First-principles data

| Formula | Case | Theory | Remark | Result |
|---|---|---|---|---|
| S substituting for Ni at the coincidence interface of Si-terminated NiSi2(111) with Ti-terminated TiN(111) | one solute per 0.88 nm² of interface, lattice-matched at 7:12 surface cells with a 10.9° twist, mismatch strain of -2.8% and -2.8% taken up by TiN | RPBE | not checked against measurements; an idealized interface, with no sites tried inside the TiN; the solute relaxes over 1 Å off that site | solute binding energy at the most stable site relative to a substitutional site in bulk NiSi<sub>2</sub>, negative if bound -2.39 eV |
| Sb on the Si sublattice at the Σ5 (310)[001] symmetric tilt GB of NiSi<sub>2</sub> with the fluorite structure | replacing silicon 1.2 Å from the grain-boundary plane, one solute atom for every 0.92 nm² | DFT (r2SCAN) | not checked against measurements | E<sub>seg</sub> relative to a substitutional site in bulk NiSi<sub>2</sub> (negative if bound) -0.92 eV |
| S substituting for Ni at the metastable form of the coincidence interface of Si-terminated NiSi2(111) with O-terminated α-quartz SiO2(0001) | solute substitution for Ni at a distance of 1.0 Å from the interface plane, one solute per 0.88 nm², 7:4 surface-cell coincidence, 19.1° rotation, strain on SiO<sub>2</sub> 2.4% and 2.4% | DFT (r2SCAN) | not checked against measurements; an idealized interface, with no sites tried inside the SiO2; the partner has distorted; the clean interface may be only metastable; the solute relaxes over 1 Å off that site | E<sub>seg</sub> relative to a substitutional site in bulk NiSi<sub>2</sub> (negative if bound) -3.41 eV |